Computed values

LDA predicts that a neutral O interstitial in Ca4MgSe5 [R-3m] (30-atom cell, from the pure elements) (remark: doubtful: it includes the strain energy of another functional's geometry) has a formation energy of -1.9 eV.

GGA-PBEsol predicts that a neutral Ni vacancy defect (VNi) in C₂Ca₂Ni [P3̄m1] (30-atom cell, from the pure elements) has a formation energy of 1.8 eV.

GGA-PBEsol gives a neutral Al vacancy defect (VAl) (next to 8 Al and 4 Ta) in Al₅Ta₄ [I4/mmm] (27-atom cell, Ta-rich) a formation energy of 1.5 eV.

vdW-DF-C09 gives a neutral Au vacancy defect (VAu) in AlAuNb [P6₃/mmc] (36-atom cell, from the pure elements) (remark: doubtful: it includes the strain energy of another functional's geometry) a formation energy of 2.5 eV.

r²SCAN predicts that a neutral Sn vacancy defect (VSn) in CdRb₂Sn [Cmcm] (32-atom cell, from the pure elements) (remark: doubtful) has a formation energy of 1.9 eV.

SCAN+rVV10 gives a neutral Rb-on-Cs antisite defect (RbCs) (site 2 of 2) in Cs₂I₄InRb [P2/m] (32-atom cell, from the pure elements) (remark: doubtful: it includes the strain energy of another functional's geometry) a formation energy of 0.1 eV.

GGA-PBEsol gives a neutral Al vacancy defect (VAl) in Al₂Mn [Fddd] (24-atom cell, Al-rich) a formation energy of 2.3 eV.

GGA-PBEsol gives a neutral Zr-on-Mo antisite in Ti2Zr2MoC5 [R3m] (40-atom cell, from the pure elements) a formation energy of -1.6 eV.

r²SCAN gives a neutral Ge-on-Si antisite defect (GeSi) (site 3 of 4) in CGeSi₂ [Pmc2₁] (32-atom cell, from the pure elements) a formation energy of 0.4 eV.

GGA-PBEsol predicts that a neutral native Ga interstitial (Gaᵢ) in Ga₂La₈Si [P1̄] (33-atom cell, from the pure elements) has a formation energy of -0.5 eV.

r2SCAN+D3(BJ)-ATM predicts that a neutral As vacancy defect (VAs) (site 5 of 8) in ordered In₀.₆₂₅Ga₀.₃₇₅As [Pm] (32-atom cell, from the pure elements) has a formation energy of 2.9 eV.

HSE06 gives a neutral Ba vacancy defect (VBa) (14-fold site) in Ba₆NPd [C2/m] (32-atom cell, from the pure elements) (remark: doubtful: it includes the strain energy of another functional's geometry) a formation energy of 0.9 eV.